{"compound": "C2H5KN3O3PS2", "space_group": "P-1", "system": "(1-10) surface, outermost layer S, subsurface half a plane of H and HN, from the bulk band edges", "method": "HSE06", "ionization energy [eV]": 6.62}
{"compound": "Ni9 O10 Zn1", "space_group": "P-1", "system": "(110) surface, outermost layer ZnNi4O5, subsurface Ni5O5, from the bulk band edges", "method": "HSE06", "ionization energy [eV]": 5.68}
{"compound": "Ag2 Cd1 Ge1 S4", "space_group": "I-42m", "system": "(001) surface, outermost layer half a plane of Ag, subsurface 2 S, from the bulk band edges", "method": "r2SCAN", "ionization energy [eV]": 5.31}
{"compound": "Ca3 S2 Se1", "space_group": "P-3m1", "system": "(10-11) surface, outermost layer half a plane of Se, subsurface Ca, from the bulk band edges", "method": "HSE06", "ionization energy [eV]": 5.68}
{"compound": "Cd1 Cu2 Se4 Si1", "space_group": "I-42m", "system": "(103) surface, outermost layer Se, subsurface Si, from the bulk band edges", "method": "HSE06", "ionization energy [eV]": 5.74}
{"compound": "Dy3 In1 S6", "space_group": "Pnnm", "system": "(010) surface, outermost layer Dy, subsurface S and S, from the bulk band edges", "method": "r2SCAN", "remark": "4f levels left out", "ionization energy [eV]": 5.13}
{"compound": "As2 Ba1 In2", "space_group": "P2/m", "system": "(10-1) surface, outermost layer half a plane of Ba, subsurface Ba, from the bulk band edges", "method": "r²SCAN+rVV10", "ionization energy [eV]": 2.09}
{"compound": "ordered CdTe0.875Se0.125", "space_group": "F-43m", "system": "(210) surface, outermost layer half a plane of Te, subsurface Cd, from the bulk band edges", "method": "r²SCAN+rVV10", "ionization energy [eV]": 5.98}